Calculated properties

According to PBEsol, Pb₆SSeTe₄ (Cm, no. 8) ((100) biaxial strain, ε = -2%) has a strain energy of 11.26 meV per atom and an average in-plane stress (tensile positive) of -3.035 GPa.

According to PET-OMat-S+D3(BJ) (machine-learned potential), GaAl$_3$BP$_5$ (Cm, #8) (+1% [001] uniaxial strain) has a strain energy of 0.664 meV per atom and a uniaxial stress σ (positive in tension) of 1.148 GPa.